With PBEsol, we obtain for A1 (fcc) Cu as an ideal crystal (mode I loading normal to (55-1) at 0 K, fixed cross-section, no shear, slip suppressed by the minimum cell size, tension positive) a normal stress (at 18% strain) of 21.2 GPa, a normal stress (at 21% strain) of 22.1 GPa, a normal stress (at 24% strain) of 22.7 GPa, a normal stress (at 27% strain) of 22.9 GPa, a normal stress (at 30% strain) of 22.9 GPa and a normal stress (at 33% strain) of 23.0 GPa.
With RPBE, we obtain for the (101)[010] symmetric tilt grain boundary in C11b MoSi2 (pulled along its normal at 0 K with the lateral lattice held, 30-site bicrystal 3.2 Å across at its narrowest with boundaries 15 Å apart, 450 eV cutoff, strain counted from the clean bicrystal's length, tension positive) a normal stress (at 0% strain) of 0.3 GPa, a normal stress (at 3% strain) of 11.3 GPa, a normal stress (at 6% strain) of 20.2 GPa, a normal stress (at 9% strain) of 27.2 GPa, a normal stress (at 12% strain) of 32.1 GPa and a normal stress (at 15% strain) of 34.9 GPa.
With PBEsol, we obtain for substitutional K at the Σ7 (321)[-111] symmetric tilt grain boundary in fcc Au (0.32 nm² of GB area per K atom, stretched perpendicular to the GB plane at 0 K, in-plane lattice parameters fixed, bicrystal of 44 sites, 5.1 Å minimum width, GBs 12 Å apart, strain measured from the undoped bicrystal length, tension taken as positive) (remark: not fully relaxed; a rearranged structure's, as it has already given way in part) a normal stress (at 9% strain) of 1.7 GPa, a normal stress (at 12% strain) of 1.7 GPa, a normal stress (at 21.75% strain) of 5.3 GPa, a normal stress (at 22.5% strain) of 5.4 GPa, a normal stress (at 24% strain) of 5.4 GPa and a normal stress (at 27% strain) of 5.3 GPa.
Calculations on the Σ3 (110) twist grain boundary in bcc Mo (extension normal to the interface at 0 K, in-plane cell vectors frozen, 39-site bicrystal, minimum width 2.7 Å, interfaces 15 Å apart, 450 eV kinetic energy cutoff, strain relative to the solute-free bicrystal length, tensile stress positive) with r2SCAN yield a normal stress (at 18% strain) of 40.8 GPa and a normal stress (at 18.75% strain) of 41.3 GPa.